Computed values

## tetragonal Bi<sub>2</sub>OTe<sub>2</sub> (P4/nmm)
HSEsol results
calculated smallest direct gap: 1.246 eV

## PbAs2S4 (Pnma), -2.25% uniaxial strain along [001]
HSE06@PBE results
calculated smallest direct gap: 1.524 eV

## tetragonal SrAgSF (P4/nmm), [001] axis strained by -3.6%, remaining dimensions unchanged
HSE06@PBE results
calculated smallest direct gap: 2.479 eV

## trigonal ordered In<sub>0.75</sub>Al<sub>0.25</sub>P<sub>0.75</sub>As<sub>0.25</sub> (P3m1), using the Ga<sub>3</sub>AlP<sub>3</sub>As cell parameters
LDA results
calculated smallest direct gap: 0.995 eV

## orthorhombic Y<sub>3</sub>BiO<sub>4</sub>Se<sub>2</sub> (Amm2), (010) biaxial strain, ε<sub>∥</sub> = +1%, ε<sub>⊥</sub> = 0
LDA results
calculated smallest direct gap: 1.905 eV

## rock-salt cesium chloride (Fm-3m)
PBE results
calculated smallest direct gap: 4.840 eV
measured: CsCl (Pm-3m): band gap 8.1 eV

## orthorhombic ordered Na<sub>0.25</sub>Cs<sub>0.75</sub>H (Pmmm)
r2SCAN results
calculated smallest direct gap: 2.045 eV

## tetragonal ordered In<sub>0.5</sub>Al<sub>0.5</sub>Sb (P-4m2), pressurized to 8 GPa
HSE06@PBE results
calculated smallest direct gap: 1.706 eV

## monoclinic ordered InBr<sub>0.25</sub>Cl<sub>0.25</sub>I<sub>0.5</sub> (Cm), pressurized to 0.5 GPa
PBEsol results
calculated smallest direct gap: 0.845 eV

## trigonal WMo<sub>2</sub>S<sub>4</sub>Se<sub>2</sub> (P3m1), +1.5% [1-100] uniaxial strain
PBE0@PBE results
calculated smallest direct gap: 2.225 eV

## monoclinic SrSnS<sub>2</sub> (strontium tin sulfide) (P2<sub>1</sub>/c)
HSE06@PBE results
calculated smallest direct gap: 1.823 eV

## Ge3Si3N8 (C2), -1.5% uniaxial strain along [001]
HSE06@PBE results
calculated smallest direct gap: 4.441 eV

## orthorhombic LiC (lithium carbide) (Immm), +3% [001] uniaxial strain
GW (G0W0@PBE) results
calculated smallest direct gap: 5.514 eV

## monoclinic TiSiN<sub>2</sub>O (Cm)
mBJ results
calculated smallest direct gap: 2.971 eV

## tetragonal Sr<sub>2</sub>HfPbO<sub>6</sub> (strontium hafnium lead oxide) (P4/mmm)
PBE results
calculated smallest direct gap: 2.202 eV

## trigonal Al<sub>3</sub>SbAs<sub>2</sub> (P3m1), -1.5% (0001) biaxial strain
PBE results
calculated smallest direct gap: 0.609 eV